DFT results

InYTeSe (Ima2); r2SCAN; mass density: 5.631 g/cm^3; mean nearest-neighbor separation: 2.951 Å; a: 7.670 Å; lattice parameter b: 8.172 Å; unit-cell edge length c: 7.722 Å; ⟨d$_{NN}$⟩ (Y site, 4-fold coordination): 2.914 Å